Simulation summary

Crystal	Case	Theory	Remark	Work function with the adsorbate [eV]
bare θ-TaN(0001), ending in Ta	reacted hexafluoroacetylacetone (enol) (split into C5HF6O2 (on Ta) and H (on Ta)), coverage = 1.12/nm2	r2SCAN on r2SCAN+rVV10 geometries	the surface is metastable, as it has a lower form; other products may be lower	5.38
bare Cu(111) surface	intact adsorbed dicobalt hexacarbonyl tert-butylacetylene, coverage = 0.67/nm2	r2SCAN on r2SCAN+rVV10 geometries	partly dissociated, with a bond stretched by over 18%	4.98
TiN(111) with NH adsorbed at 100% of the lattice positions that the next N atoms would occupy	adsorbed atomic F, coverage = 1.08/nm2	r2SCAN on r2SCAN+rVV10 geometries	an idealized termination; a bond of the surface opens	3.01
bare Pt(111) surface	adsorbed product of the step SiH2Cl2 → SiH2Cl* + Cl*, coverage = 0.94/nm2	r2SCAN on r2SCAN+rVV10 geometries	the program warned about the relaxation's electronic state; the product may have lower forms	5.38
clean NiSi(010) surface (indexed in Pnma with b as the shortest axis)	intact adsorbed CF3, coverage = 0.89/nm2	r2SCAN on r2SCAN+rVV10 geometries	the thin slab distorts; the surface is metastable, as it has a lower form; at best metastable, as a reacted form is lower	5.09
bare Co(0001) surface	intact adsorbed HNMe2, coverage = 1.19/nm2	r2SCAN on r2SCAN+rVV10 geometries	-	3.80